| compound | symmetry | case | method | shortest distance from Zn to the nearest Zn [Å] | shortest distance from Zn to the nearest Mo [Å] | shortest distance from Mo to the nearest Mo [Å] |
|---|---|---|---|---|---|---|
| Mo (molybdenum) | Im-3m | randomly distributed substitutional Zn on Mo sites, defect-to-lattice-site ratio 12.0:100 | PBEsol | 2.61 | 2.66 | 2.59 |